Calculations on In4Te2SeS (P3m1) (P3m1 order with 0% unlike pairs) with PBE+D3 (remark: doubtful: it includes the strain energy of another functional's geometry) yield a ΔE relative to the P3m1 ordered structure (25% unlike pairs) of -0.565 meV atom⁻¹.